[r²SCAN + SOC] terbium orthotantalate (space group P2/c), mobile electrons: Seebeck coefficient S at T = 900 K and doping concentration 1e+18 cm⁻³ = -770 μV K⁻¹, Seebeck coefficient S at T = 900 K and doping concentration 1e+19 cm⁻³ = -571 μV K⁻¹, Seebeck coefficient S at T = 900 K and doping concentration 1e+20 cm⁻³ = -374 μV K⁻¹, Seebeck coefficient S at T = 900 K and doping concentration 1e+21 cm⁻³ = -184 μV K⁻¹
[r²SCAN + SOC] alpha-KNO3 (space group Pnma), holes (remark: The holes are so heavy that they may hop rather than move in bands, which the calculation assumes): Seebeck coefficient S at T = 900 K and doping concentration 1e+18 cm⁻³ = 846 μV K⁻¹, Seebeck coefficient S at T = 900 K and doping concentration 1e+19 cm⁻³ = 647 μV K⁻¹, Seebeck coefficient S at T = 900 K and doping concentration 1e+20 cm⁻³ = 449 μV K⁻¹, Seebeck coefficient S at T = 900 K and doping concentration 1e+21 cm⁻³ = 249 μV K⁻¹